{"compound": "non-crystalline InGaZnO₄", "system": "Zn atom (neighbours O at 1.81, 1.82 and 2.05 Å; nearest metal Ga at 2.94 Å; 2.38 Å from the defect) at an O vacancy (charge +1; the missing O was bonded to 2 Ga and 1 Zn; nearest metals Ga at 1.8 Å, Ga at 1.8 Å, Zn at 2.4 Å, Ga at 3.9 Å and In at 3.9 Å)", "method": "r2SCAN", "remark": "not checked against measurements; a learned potential made the glass; the isotropic part lacks core polarization; this form is never the stable one in HSE06", "Fermi contact term a_iso for ⁶⁷Zn [MHz]": -8.0, "smallest-magnitude principal component of the zinc-67 hyperfine interaction [MHz]": -4.9, "intermediate-magnitude principal value of the ⁶⁷Zn hyperfine tensor [MHz]": -8.4, "⁶⁷Zn HFC tensor principal value of greatest magnitude [MHz]": -10.6}
{"compound": "SiO₂ (amorphous, dried, strained exposed Si, 1.4 free OH/nm²)", "system": "reaction AsH3 → AsH2* + H* (with the H going to the surface's O, opening one of the surface's Si-O bonds), in-plane cell area 1.45 nm², pressure of the gas 10 Pa", "method": "transition-state theory on HSE06-D3(BJ)//r²SCAN+rVV10", "remark": "r2SCAN+rVV10 missed its lab check on sticking probabilities; one patch of a glass that a learned potential made; the slab has a lower form", "Arrhenius Ea of the reaction from the adsorbed state at 250 °C [eV]": 1.05, "log10 of the first-order rate constant for reaction of the adsorbed species, in s⁻¹, at 250 °C": 2.3, "log10 of the backward rate constant (s⁻¹) at 250 °C": -5.8, "log10 of the reactive sticking probability at 250 °C": -9.2}